DFT results

| Compound | Case | Functional | Remark | Result |
|---|---|---|---|---|
| fcc-Ir(111)/melt-quenched-TaN/fcc-Ir(111) stack with a barrier of about 20 Å | lowest-energy sample out of 3 small ones, listed bottom-up, close-packed directions aligned, the two leads aligned | DFT-r2SCAN | a learned potential made the glass | areal Bader charge density of the bottom Ir -6.0 e/nm²; TaN net Bader charge per unit interface area 12.0 e/nm²; net charge per unit area of the top Ir from Bader analysis -6.0 e/nm² |
| fcc Ir(111)/hcp Ru(0001) (2 atomic layers)/fcc Ir(111) stack | stacked bottom to top, max. strain 0.4%, parallel close-packed directions, aligned electrodes | DFT-r2SCAN | an idealized interface | areal Bader charge density of the bottom Ir -1.9 e/nm²; ruthenium net Bader charge per unit area 3.9 e/nm²; net charge per unit area of the top Ir from Bader analysis -1.9 e/nm² |
| interface of fcc Ir and C11b MoSi2 with Ir(111) ∥ MoSi2(110) | lowest layer listed first, 3 and 1 surface cells matched, strain within 2.2%, close-packed rows parallel | DFT-r2SCAN | an idealized interface | areal Bader charge density of the bottom Ir -7.2 e/nm²; upper-MoSi2 net Bader charge per unit area 7.2 e/nm² |